First-principles data

At the DD-PBE0 on HSE06 geometries level, the Fe(i) defect in zincblende SiGe (space group F-43m) (an ordered alloy, charge +1, spin 3/2, about C3v symmetry) shows a net spin on all the Fe atoms of 2.56 electrons, a net spin on all the Ge atoms of 0.15 electrons and a net spin on all the Si atoms of 0.28 electrons.